Calculations on monoclinic PtP2SnSe6 in C2 with rev-vdW-DF2 yield a hole conductivity effective mass (directional harmonic mean) of 1.967 m_0.

Calculations on Ir substituting for Pt in cubic PtIn2 in Fm-3m (1/8 substitution) with r2SCAN meta-GGA yield a cell length a of 6.405 Å, a mean distance between the dopant and its 8 nearest neighbours of 2.746 Å and a volume change per atom of -0.288 %.

Calculations on Sc substituting for Hf in C15 HfZn2 (1/8 substitution) with r2SCAN meta-GGA (remark: doubtful) yield an average DOS within approximately ±0.4 eV of the Fermi level of 0.853 states/eV per atom.

Calculations on triclinic CoAl7 in P-1 with DFT (PBEsol) yield a cell length a of 2.831 Å, a lattice parameter b of 4.695 Å and a unit cell dimension c of 9.083 Å.

With DFT (PBE), we obtain for a (111)-oriented surface of cubic Ag3Pt in Pm-3m (9.3 Å thin film) a work function φ of 4.8 eV.

With LAK, we obtain for rhombohedral GaYO3 in R-3c a conduction-band effective mass of 0.55 m_0.

With DFT (PBEsol), we obtain for the (111) surface of Ru in Fm-3m (15.2 Å film) a mean NN distance of 2.618 Å, a film thickness measured between the outermost atomic centers of 12.91 Å and a shortest interatomic contact of 2.585 Å.

With LDA+SOC, we obtain for a sheet of 1T-PtSe2 in P-3m1 (1 layer) an ionization potential (IP) of 5.7 eV.